trigonal CrBa3Sb2O9 (P-3m1) | r2SCAN+U | Fermi-level DOS projected onto Ba 5d orbitals (per eV per Ba atom): 0.001 | Fermi-level DOS projected onto Cr 3d orbitals (per eV per Cr atom): 0.31 | Fermi-level DOS projected onto Sb 5s orbitals (per eV per Sb atom): 0.16 | Fermi-level DOS projected onto Sb 5p orbitals (per eV per Sb atom): 0.026 | Fermi-level DOS projected onto O 2p orbitals (per eV per O atom): 0.035
monoclinic Rh5Cr2 (C2/c) | DFT-r2SCAN | Fermi-level DOS projected onto Cr 3d orbitals (per eV per Cr atom): 0.95 | Fermi-level DOS projected onto Rh 4d orbitals (per eV per Rh atom): 1.03